Compound & Case & Method & Remark & Result \\
\hline
hydroxylated monoclinic HfO2(-111), with 2.3 terminal OH and 2.3 bridging OH per nm² & band of the Hf-O stretch of OH bonded to Hf (one mode per cell) at the reacting site before the step O-H* + O-Hf(OH)3* → (O)2Hf(OH)2* + H2O (earlier: HfCl4 binds at O-H and loses Cl as HCl, then H2O replaces the grafted group's Cl with OH, releasing HCl (three times)), 1.3 nm² cell & DFT (PBEsol) & - & average length of the stretching bonds 1.918 Å \\
CH3CH(CH3)OH* dissociation to CH3CH(CH2)OH* + H* on F/Mo(110) with 10.7 F atoms/nm² & slab cell with a surface area of 1.12 nm² & harmonic transition-state theory on RPBE//rev-vdW-DF2 & the layer has a lower arrangement that the search missed; the layer rearranges into a higher form than its reference, and a lower one may exist; any barrier to entering the layer is left out; may be too fast, as any rise to the separated fragments isn't counted & log₁₀ of the reaction probability per gas-surface collision at 300 °C, without blocking by the layer -14.3 \\
a-InGaZnO4 surface at a coverage of 6.9 OH/nm² & band of the antisymmetric Si-C stretch of CH3 bonded to Si (mixed with the rock of CH3 bonded to Si; skeletal bend at Si bonded to two C and two O; one mode per cell) at the reacting site after the step O-H* + O-SiMe2(NMe2)* → (O)2SiMe2* + HNMe2 (earlier: SiMe2(NMe2)2 binds at O-H and loses NMe2 as HNMe2), 1.2 nm² per periodic cell & DFT (PBEsol) & not checked against measurements; one small patch, and a learned potential made the glass; the product may have lower forms; rough, from few k-points & in-plane infrared intensity Ix + Iy per cell 130 km/mol \\
dissociation of adsorbed H2 into 2 adsorbed H on Ru(0001) precovered with 1.9 N,N'-dimethylacetamidinate per nm² & 1.59 nm² cell, Me-amd: N,N'-dimethylacetamidinate & RPBE//rev-vdW-DF2 & the clean surface's cell may differ in width; the top lies below the separated reactants or products & TS energy shift, covered minus clean surface, gas-referenced -0.03 eV \\